DFT results

Formula & System & Functional & Remark & Result \\
\hline
surface reaction Ru(C2H5)F4(ads) + H(ads) → RuF4(ads) + C2H6(ads) on Ru(0001) & - & rev-vdW-DF2 & this method puts whole depositions too far uphill & reaction energy relative to isolated adsorbed species, without coadsorbate interactions 0.23 eV \\
bare Mo(110) surface & reaction NMe2* → NMe* + CH3* (ligand's decomposition on a metal; following HNMe2 → NMe2* + H), 1.12 nm² cell & rev-vdW-DF2//r²SCAN+rVV10 & not checked against measurements & ΔrE -1.34 eV; best-site reaction energy to the product, among the sites sampled -1.48 eV \\
the reaction Rh(CH3)Cl2* + H* → RhCl2* + CH4* on Rh(111) & - & RPBE//rev-vdW-DF2 & this method puts whole depositions too far uphill & reaction energy relative to isolated adsorbed species, without coadsorbate interactions -0.45 eV \\